r2SCANh predicts that monoclinic Ca$_2$Ge$_2$As$_3$P (C2) has a volume per atom of 25 Å^3/atom.
r2SCAN meta-GGA predicts that half-Heusler NbRuSb(331) (remark: may be polar) has a surface energy per unit area of 2.1 J m⁻².
r2SCAN meta-GGA gives B2 FeCo an ω$_p$,mid/ω$_p$,max (principal values) of 1, a flat-surface solar absorptance of 38 %, a visible light transmission (VLT) at 10 nm film thickness of 26 %, a LSPR quality factor −ε′/ε″ (λ = 633 nm) of 0.04, a reflectance at 633 nm of 53 % and a polarization-dependent reflectance difference (633 nm) of 0 points.
r2SCAN meta-GGA predicts that triclinic Ag$_2$CrF$_8$ (P-1) has a max. atomic moment of 1.56 μ_B and a saturation magnetisation μ_0M_s of 0.15 T.
r2SCAN meta-GGA gives orthorhombic Cu$_2$NiO$_3$ (Pmmn) a net magnetic moment μ of 0.0 μB/atom.
r2SCAN meta-GGA predicts that FeCoB3 (Cmcm) has a calculated density of 6.32 g/cm^3, an energy above the lowest-energy combination of other phases of 117 meV per atom, a cohesive energy of 5.70 eV/atom and a D(E$_F$) of 0.30 per eV per atom.
Boltzmann equation in the hybrid HSE06 predicts that Ga4SnO8 (C2/m) has a relative weight of the Wigner coherence term in κ$_{lat}$ at 300 K (BTE with the HSE06 hybrid functional) of 2.73 %, a ratio of κ$_L$ along the most conductive direction to that along the least conductive at 300 K (Boltzmann transport, HSE06) of 2.35, a smallest principal value of the lattice thermal conductivity tensor at 300 K (HSE06) of 8.30 W/(m·K), an average fractional linewidth Γ/ω at T = 300 K from the HSE06 phonon BTE of 1.42 % and an average lattice thermal conductivity at 300 K from the Boltzmann transport equation (HSE06) of 13.14 W/(m·K).
r2SCAN+U with independent particles and HSE06's gap, where absorption reaches 1 per μm gives cubic MnGeF$_6$ (Fm-3m) (gap: HSE06, wavelength: 193, thickness: 500) (remark: 0.76 eV above the gap) an optical absorption edge taken at α = 1 μm⁻¹ of 5.71 eV.